At the r2SCAN on r2SCAN+rVV10 geometries level, a surface Si atom (bonded to 3 Si, and to Pt of the adsorbate; 0.2 Å below the adsorbate-free surface's top heavy atom) beside reacted Pt(MeCp)Me3 (split into C8H13Pt (on Si) and CH3 (on Si)) on adsorbate-free Si(100) with buckled Si-Si dimers in a p(2×2) arrangement (coverage 0.85 × 10¹⁴ cm⁻²) (remark: other products may be lower) shows a net Bader charge of the silicon atom in the ground state of 0.25 e and a final-state Bader charge of Si, including the core-hole charge of -1.11 e.
According to DFT-r2SCAN, Ru solute at the Σ11 (332)/[11̄0] symmetrical tilt grain boundary of bcc Mo (Γ = 1/0.93 atoms/nm²) (remark: only its sign was checked against measurements) has a Rice-Wang strengthening energy per solute atom (positive = strengthening, negative = embrittling), solute in its most stable site on either fracture surface of 0.54 eV and a segregation-induced change in ideal work of fracture per unit area, solute at its most stable site on either fracture surface of 0.09 J/m^2.
According to DFT-r2SCAN, the Cl dopant at the O site of amorphous In-Zn-O with cation ratio In:Zn = 1:2 (at an O site originally bonded to Zn at 2.02 Å, In at 2.09 Å, In at 2.13 Å, Zn at 2.22 Å, Fermi level at the conduction band minimum, against ½Cl2 and ½O2) (remark: a learned potential made the glass; not checked against measurements; one site in one model; may include the glass's own relaxation; the ion has left its site, so it's more like an interstitial near a neutral vacancy; in a larger cell the conduction band may take its electrons) has an E^f (q = -1) of 2.16 eV.
At the LAK on r2SCAN geometries level, an O atom (bonded to 1 In and 2 Ga; 3.35 Å from the defect) at an O vacancy (charge 0; the missing O was bonded to 3 In and 1 Zn; nearest metals Zn at 1.7 Å, In at 1.8 Å, In at 2.6 Å, In at 3.1 Å and In at 3.3 Å) in non-crystalline InGaZnO₄ formed by cooling at 3 kelvin per picosecond (remark: such values missed their lab check; a learned potential made the glass) shows a ¹⁷O quadrupolar coupling constant C_Q of 3.78 MHz.
According to r2SCAN ΔSCF on HSE06 geometries, an O atom (bonded to 1 H at 0.96 Å and 3 Hf at 2.13 to 2.64 Å; bonded to the added H; 2.9 Å into the amorphous HfO2 from the interface) at interstitial H (charge +1; 2.2 Å into the amorphous HfO2 from the interface) in a stack of HfO₂/Si(001) interface (remark: atoms' shifts narrowly missed their lab check; one small model of the interface) has an O 1s chemical shift relative to the same atom in the absence of the defect of 2.51 eV.
At the DFT-r2SCAN level, an O vacancy in a stack of amorphous Al2O3 between W(110) electrodes with 6.2 more O per nm² (7.9 Å from the electrode's outer plane at interface 2, in the amorphous Al2O3, at a site bonded to 3 Al, 8.8×10¹³ per cm²) (remark: one site in one model; unstable Bader basins) shows a defect-to-electrode electron transfer (Bader charge analysis) of 1.10.
According to r2SCAN+rVV10, an individual Mo atom on the (100) surface of Au (remark: the adatom is metastable, as it's lower once it enters or rearranges the surface; functionals disagree on its spin) has a closest Au separation at the energetically most favourable adsorption site of 2.71 Å, an adsorption height at the most stable site, measured from the clean surface's topmost atom of 1.64 Å, a q_Bader at the most stable adsorption site of 0.78 e and an abs(μ_spin) on the adatom (Hirshfeld, lowest site) of 3.77 Bohr magnetons.
According to rev-vdW-DF2, the dissociation of adsorbed Co(CH₂CHCH₂)(CO) into adsorbed Co(CH₂CHCH₂) and CO on the Si-terminated CoSi₂(111) surface (remark: this method puts whole depositions too far uphill) has a reaction energy with each species adsorbed separately of -0.35 eV.
At the r2SCAN+rVV10 on rescaled PBEsol geometries level, the (7 -1 1) surface of TiN (Fm3̄m) (unreconstructed, vicinal to (100), second most stable step-edge termination (PBEsol, mid-range chemical potentials), lowest-coordinated atom 3-fold Ti, deficit of 0.5 N atoms per period relative to bulk plus terraces) (remark: not checked against measurements; run without spin, though a magnetic state lies lower) shows a work function of 3.23 eV.
According to RPBE ΔSCF on r2SCAN+rVV10 geometries, a surface Al atom (bonded to 6 Ni and 3 Al, and to N of the adsorbate; 0.2 Å above the adsorbate-free surface's top heavy atom) beside intact adsorbed SiH3(NEt2) on pristine NiAl(110) (coverage 1.08 × 10¹⁴ cm⁻²) (remark: its lab check passed, but had no case like this) has an Al 2p3/2 binding energy shift relative to the substrate peak of 0.44 eV.
At the r2SCAN+rVV10 level, SiMe3(NEt2) adsorbed on α-cristobalite SiO2(101) with 4.9 single silanols per nm² (not dissociated, surface concentration 0.61E14 cm-2) (remark: this method missed its lab check) shows an E_slab+ads − E_slab − E_ads,free of -1.02 eV.
According to LAK on r2SCAN geometries, an O atom (bonded to 3 In and 1 Zn; 3.74 Å from the defect) at an O vacancy (charge +2; the missing O was bonded to 2 In and 2 Zn; nearest metals Zn at 2.3 Å, In at 2.6 Å, Zn at 2.8 Å, In at 2.8 Å and Ga at 3.1 Å) in amorphous mixed oxide of indium, gallium and zinc in the atomic proportions 5:1:3 (remark: such values missed their lab check; a learned potential made the glass; includes a lasting rearrangement of the glass) has a ¹⁷O quadrupolar coupling constant C_Q of 1.55 MHz.
According to PW6B95-D3(BJ)//ωB97X-D3(BJ), the bimolecular gas-phase exchange MoO₂Cl₂ + SiH(CH₃)₃ → MoH(O)₂Cl + SiCl(CH₃)₃ (remark: not checked against measurements) has a ΔH‡(298 K) relative to separated reactants on the singlet surface of 71.9 kJ mol⁻¹.
According to r2SCAN+rVV10, the reaction Sr-O + H2O → Sr-OH + H-O of one molecule with one Sr-O bond in non-crystalline SrTiO₃ (at one 2.76 Å bond chosen for a low-lying TS, where the attacked Sr has 7 O neighbors and the leaving O has 2 Ti and 2 Sr, at 93°, 95° and 135° to the bond) (remark: this method missed its lab check on reaction energies; a learned potential made the glass; other bonds change too; the search is unsure in glasses with a metal; the attacked bond doesn't fully break) has a reaction Gibbs energy at 25 °C and 1 bar partial pressure of each gas of -0.31 eV, a reaction Gibbs energy at 400 °C and 1 bar partial pressure of each gas of 0.29 eV and a reaction Gibbs energy at 900 °C and 1 bar partial pressure of each gas of 1.05 eV.
At the DFT-HSE06 level, Cr adatom on a freestanding 2H-MoSe₂ monolayer (remark: such sites, shapes and spins missed their lab check) shows a perpendicular height of the Cr atom above the sheet's outermost atomic plane for q = 0 of 1.81 Å and a Bader charge of the Cr atom in charge state 0 of 0.57 e.
At the ωB97M-V//ωB97X-D3(BJ) level, gaseous OsOF2⁻ (anion of: difluorooxoosmium) shows a ground-state multiplicity of 2.
According to DFT-r2SCAN, an O atom (bonded to 4 In; 2.58 Å from the defect) at an O vacancy (charge +2; the missing O was bonded to 4 In; nearest metals In at 2.0 Å, In at 2.3 Å, In at 2.4 Å, In at 2.4 Å and Ga at 3.3 Å) in amorphous mixed oxide of indium, gallium and zinc in the atomic proportions 3:1:2 (remark: not checked against measurements; a learned potential made the glass; includes a lasting rearrangement of the glass; without the cell's charged background, about 0.2 eV higher per unit of positive charge; with the core hole its sign may differ) has an initial-state O 1s core-level binding energy shift relative to the O average in the defect-free film of 0.51 eV and a defect-induced initial-state shift in the O 1s binding energy of the same atom of -0.07 eV.
At the TASK on r2SCAN geometries level, R3m InGaZnO₄ with 11.1% of the Zn atoms replaced by Zr (1.4×10²¹ cm⁻³) (crystal with separate Ga and Zn layers, neutral dopants in a periodic supercell, undoped r2SCAN lattice parameters, without SOC) (remark: not checked against measurements) shows an Ω_cell × rms electron–dopant matrix element Mkk′ for k and k′ 0.73 Å⁻¹ apart at 1.51 eV from the band edge of 5 eV Å³.
At the r2SCAN+rVV10 level, GaN in the sodium chloride structure with Mg occupying 4.17% of the cation positions and O occupying 4.17% of the anion positions (fully relaxed Ga₄₆Mg₂N₄₆O₂ supercell, one special quasi-random structure) (remark: this method missed its lab check) shows an energy relative to the wurtzite-type (B4) structure of 811.1 meV per formula unit.
According to r2SCAN+rVV10, polar orthorhombic ZrO₂ with Ge substituting for 6.25% of the cations ((001) film, -2% biaxial strain, Zr₃₀Ge₂O₆₄ SQS cell, single domain, axis 1 = long axis, axis 3 ∥ P (fluorite reference)) (remark: not checked against measurements) has an e33 piezoelectric coefficient of -1.31 C/m², an e31 piezoelectric coefficient of -1.47 C/m², an e32 piezoelectric coefficient of -2.35 C/m², an e15 piezoelectric coefficient of -0.15 C/m² and an e24 piezoelectric coefficient of 0.94 C/m².
According to LC-ωPBE + transition-state theory with a kT/h prefactor, a Si dangling bond (backed by two C and one N) near the interface of nitrided SiO2 on 4H-SiC(11-20) (0.6 Å into the 4H-SiC from interface 1, total charge 0, reaction: Si• + HF → Si-F + H) (remark: one path at one site in one model; the products have a lower arrangement; not checked against measurements) has a log10 kr (s⁻¹, ZPE-corrected, T = 125 °C) of -1.9 and a log10 kr (s⁻¹, ZPE-corrected, T = 400 °C) of 4.4.
According to optB88-vdW//rev-vdW-DF2, Al(CH₃)I₂ adsorbed on the Cu(111) surface (remark: the same calculation in rev-vdW-DF2 missed its lab check on binding energies) has an adsorption Gibbs free energy ΔG_ads(T, p) at T = 200 °C and p = 10 Pa, harmonic approximation of -0.87 eV, an adsorption Gibbs free energy ΔG_ads(T, p) at T = 300 °C and p = 10 Pa, harmonic approximation of -0.61 eV and an adsorption Gibbs free energy ΔG_ads(T, p) at T = 400 °C and p = 10 Pa, harmonic approximation of -0.35 eV.
At the CCSD(T)//ωB97X-D3(BJ) level, the appearance of O⁺ from gaseous HNO under electron impact (co-products: NH + 2 e⁻) (remark: not checked against measurements) shows a thermochemical threshold at 0 K of 18.53 eV.
At the ωB97M-V//ωB97X-D3(BJ) level, the gas-phase dissociative ionization e⁻ + Si(vinyl)F2 → SiF2⁺ + C2H3 + 2 e⁻ (remark: not checked against measurements) shows a thermochemical threshold at 0 K of 12.71 eV.
At the HSE06 on r2SCAN+rVV10 geometries level, wurtzite Al0.75Sc0.25N with La on 8.33% of the cation sites ((0001) film at -1% biaxial strain, one quasi-random Al32Sc12La4N48 cell, uniform polarization reversal through the layered hexagonal structure) (remark: not checked against measurements) shows a barrier height for polarization switching of 402.9 meV per formula unit.
According to HSE06 ΔSCF on r2SCAN geometries, S on P's site in zinc-blende InP (F-43m) (charge +1, atom: P with 4 In at 2.54 to 2.58 Å, 4.2 Å from the defect) (remark: such values missed their lab check, which had only other elements; one k-point can split like atoms by about 0.3 eV) has a P 2p BE shift vs. pristine crystal of 0.29 eV.
At the ωB97X-D3(BJ) level, the gas-phase abstraction Ru(PhEt)(chd) + H → Ru(cyclo[C(CH2CH2)CHCHCHCHCH])(chd) + H2 (PhEt: ethylbenzene, chd: 1,3-cyclohexadiene) shows an activation entropy at 298 K and 1 bar relative to the separated reactants on the doublet surface of -93.3 J/(mol K) and a ZPE contribution to ΔH‡ relative to the separated reactants on the doublet surface of -6.9 kJ mol⁻¹.
According to r2SCAN with HSE06 band edges + a polaron self-interaction correction, Er_Al in alpha-Al₂O₃ (R3̄c) (remark: the host's gap may be too narrow; 4f levels left out) has a (+/0) level relative to the valence band maximum of 1.16 eV and a (+/0) level's depth below the conduction band minimum of 6.95 eV.
At the transition-state theory on r2SCAN-D4//PBE0-D3(BJ) level, the gas-phase reaction HfCp2(OiPr)2 → HfCp2H(OiPr) + Me2CO (remark: not checked against measurements) shows a log10 of the high-pressure-limit rate constant in s⁻¹ at 200 °C of -9.7, a log10 of the high-pressure-limit rate constant in s⁻¹ at 300 °C of -5.7 and a log10 of the high-pressure-limit rate constant in s⁻¹ at 400 °C of -2.9.
At the optB88-vdW//rev-vdW-DF2 level, the splitting of adsorbed MoOBr₃ into adsorbed MoOBr₂ and one bromine adatom on the silicon-terminated (101̄1) plane of hexagonal MoSi₂ (remark: this method puts whole depositions too far uphill; the surface itself rearranges) shows a reaction energy with each species adsorbed separately of -0.88 eV.
At the RPBE ΔSCF on r2SCAN+rVV10 geometries level, a Mn atom (bonded to 5 C and Mn; one of 2 alike) of gaseous dimanganese decacarbonyl (Mn2(CO)10) (free molecule) (remark: its lab check passed, but lacked some of these elements; less sure for a transition metal in a compound) shows a core-level Mn 2p3/2 binding-energy shift (relative to Mn bonded to 8 C in gaseous Mn(MeCp)(CO)3) of 0.76 eV.
At the transition-state theory with Eckart tunneling on PBE0-D3(BJ)//ωB97X-D3(BJ) level, the gas-phase reaction Al(CH3)3 + SiH(OSiH3)3 → Al(Si(OSiH3)3)(CH3)2 + CH4 (second reactant: a molecular model of a hydride; surface modeled: silica) (remark: not checked against measurements) shows a log10 of the high-pressure-limit rate constant (cm³ molecule⁻¹ s⁻¹) at 100 °C of -30.5, a log10 of the high-pressure-limit rate constant (cm³ molecule⁻¹ s⁻¹) at 200 °C of -27.2, a log10 of the high-pressure-limit rate constant (cm³ molecule⁻¹ s⁻¹) at 300 °C of -25.0 and a log10 of the high-pressure-limit rate constant (cm³ molecule⁻¹ s⁻¹) at 400 °C of -23.4.